formula; symmetry; system; theory; remark; energy of formation [eV]
ordered Al0.75Ga0.25P; #8; neutral Al monovacancy (site 1 of 3), 32-atom cell, from the pure elements; DFT (PBE); doubtful: it includes the strain energy of another functional's geometry; 4.65
MoW2N3; #155; neutral interstitial B, 24-atom cell, from the pure elements; SevenNet-l3i5 (machine-learned potential); -; 1.76
SrCu5; #191; neutral Sr monovacancy, under +3% of biaxial strain in the (0001) plane, 36-atom cell, Sr-rich; DFT (r2SCAN); doubtful: it includes the strain energy of another functional's geometry; 2.71
PtSTe; P3m1; neutral Pt vacancy, 27-atom cell, from the pure elements; DFT (r2SCAN); doubtful: it includes the strain energy of another functional's geometry; 1.96
TaMo3S6Se2; #6; neutral Mo interstitial, 24-atom cell, from the pure elements; PBE+D3(BJ); doubtful: the cells may differ in a second way, such as a distortion that only some of them made, so their differences needn't come from the stated change; 0.39
Hf3SnSe8; #164; neutral Se monovacancy (next to 3 Hf), 36-atom cell, from the pure elements; SevenNet-0 (machine-learned potential); doubtful: it includes the strain energy of another functional's geometry; 2.28
Mn; #225; neutral Mn interstitial, 27-atom cell, from the pure elements; SevenNet-l3i5 (machine-learned potential); -; 3.87
NbWSe4; P-6m2; neutral Se vacancy (next to 3 Nb), 24-atom cell, from the pure elements; DFT (PBE); doubtful: it includes the strain energy of another functional's geometry; 1.99
Ni3SO6; #146; neutral Ni monovacancy (site 1 of 3), 40-atom cell, from the pure elements; DFT (PBE); -; 1.21
ordered AlAs0.5Sb0.5; #160; neutral As antisite on the Sb site, 28-atom cell, from the pure elements; SCAN; doubtful: it includes the strain energy of another functional's geometry; -0.72
ordered Mg0.25Zn0.75O; #8; neutral O monovacancy (site 4 of 8), 32-atom cell, from the pure elements; DFT (r2SCAN); doubtful: it includes the strain energy of another functional's geometry; 4.88
ordered W0.5Mo0.5Te2; #187; neutral Mo interstitial, 24-atom cell, from the pure elements; DFT (LDA); doubtful: it includes the strain energy of another functional's geometry; 2.42
Mg2GeSiO6; R3; neutral Ge vacancy, 40-atom cell, from the pure elements; DFT (r2SCAN); doubtful: it includes the strain energy of another functional's geometry; 10.72
alpha-Li3N; -; neutral Li monovacancy (2-fold site), under +1% of biaxial strain in the (0001) plane, 32-atom cell, Li-rich; DFT (PBE); -; 2.75
Ga4Al2P3As3; P3m1; neutral P-on-Al antisite (next to 4 P), 36-atom cell, from the pure elements; DFT (PBEsol); -; 2.73
GaB6As; #5; neutral B monovacancy (site 12 of 12), 32-atom cell, from the pure elements; DFT (PBE); -; 2.64